Computed values

At the r2SCAN + spin-orbit coupling level, valence-band holes in monoclinic Ag2Zn3F8 in C2/m (remark: The holes are so heavy that they may hop rather than move in bands, which the calculation assumes) shows a thermopower at 300 K for a doping level of 1e+18 cm⁻³ of 784 μV K⁻¹, a thermopower at 300 K for a doping level of 1e+19 cm⁻³ of 586 μV K⁻¹, a thermopower at 300 K for a doping level of 1e+20 cm⁻³ of 387 μV K⁻¹ and a thermopower at 300 K for a doping level of 1e+21 cm⁻³ of 188 μV K⁻¹.
At the HSE06 + spin-orbit coupling level, free carriers (electrons) in monoclinic Na2Zn2O3 in P21/c shows a thermopower at 300 K for a doping level of 1e+18 cm⁻³ of -344 μV K⁻¹, a thermopower at 300 K for a doping level of 1e+19 cm⁻³ of -160 μV K⁻¹ and a thermopower at 300 K for a doping level of 1e+20 cm⁻³ of -45 μV K⁻¹.
According to HSE06 + spin-orbit coupling, valence-band holes in monoclinic Na3AlH6 in P21/c has a thermopower at 300 K for a doping level of 1e+18 cm⁻³ of 590 μV K⁻¹, a thermopower at 300 K for a doping level of 1e+19 cm⁻³ of 393 μV K⁻¹, a thermopower at 300 K for a doping level of 1e+20 cm⁻³ of 202 μV K⁻¹ and a thermopower at 300 K for a doping level of 1e+21 cm⁻³ of 63 μV K⁻¹.
According to HSE06 + spin-orbit coupling, valence-band holes in cubic SiAs4Se8 in F-43m has a thermopower at 300 K for a doping level of 1e+18 cm⁻³ of 561 μV K⁻¹, a thermopower at 300 K for a doping level of 1e+19 cm⁻³ of 365 μV K⁻¹, a thermopower at 300 K for a doping level of 1e+20 cm⁻³ of 189 μV K⁻¹ and a thermopower at 300 K for a doping level of 1e+21 cm⁻³ of 56 μV K⁻¹.